Relaxed structures from a DFT study of the aqueous cleavage of the Al-N bond of Al(OH)2(H2O)-NH2 (a cluster model of AlN) by water; 3 further explicit waters, hydrolysis

They can include metastable forms and fragments. Learned potentials proposed many of the starting structures.

The reactants' complex (1 Al, 14 H, 1 N and 7 O atoms, singlet), relaxed in B3LYP-D4 in a continuum of water:
23
pbc="F F F"
O -1.1 2.734 -0.485
Al -0.471 1.126 -0.07
O -1.342 -0.376 -0.519
O 1.1 0.981 0.788
N -1.554 1.163 1.669
O 0.527 1.022 -1.827
O -0.702 -2.521 0.955
O 1.912 -1.596 0.559
O 1.828 -1.263 -2.124
H -0.843 3.098 -1.342
H -1.214 -0.697 -1.422
H -1.317 1.952 2.277
H 1.092 1.162 1.737
H -1.432 0.315 2.23
H -2.558 1.239 1.479
H 1.022 0.162 -1.992
H 1.167 1.735 -1.982
H -0.999 -1.716 0.44
H -1.025 -2.377 1.857
H 1.066 -2.052 0.773
H 1.682 -0.635 0.686
H 1.886 -1.507 -1.159
H 1.273 -1.947 -2.529

The products' complex (1 Al, 14 H, 1 N and 7 O atoms, singlet), relaxed in B3LYP-D4 in a continuum of water:
23
pbc="F F F"
O -1.038 -2.485 -2.721
Al -0.585 -1.238 -1.564
O -0.99 -1.865 0.047
O 1.109 -0.737 -1.707
N -0.626 0.027 2.006
O 1.84 1.393 -0.204
O -1.453 0.297 -1.759
O 2.233 0.211 2.213
O -0.861 2.131 0.081
H -0.776 -2.352 -3.642
H -0.68 -2.753 0.275
H 1.779 -1.434 -1.678
H -2.409 0.237 -1.892
H 0.381 0.051 2.267
H -0.856 0.915 1.52
H 0.967 1.822 -0.073
H -1.209 -0.084 2.84
H 2.187 0.686 1.34
H -0.79 -0.764 1.325
H 2.604 0.855 2.834
H 1.62 0.605 -0.771
H -1.3 2.976 -0.091
H -1.146 1.506 -0.648
